With DFT-r2SCAN, we obtain for In2Ga5As6Sb (R3m, rhombohedral) a volume of 25.3 Å³/atom.

With MGGAC, we obtain for TaPtSi (P-62m, hexagonal) a density of states within about 0.2 eV of the Fermi energy of 0.562 states/eV per atom.

Calculations on CaAl2SiO6 (Cc, monoclinic) with DFT-PBEsol yield a formation energy from the elements of -3.09 eV atom⁻¹. As measured, CaAl2SiO6 (Ca-Al pyroxene, C2/c) has a formation enthalpy of -3279 kJ/mol (298 K).

Calculations on LiCuAg2Cl4 (Fmm2, orthorhombic) with GFN1-xTB (tight binding) yield a volume of 22.9 Å³/atom.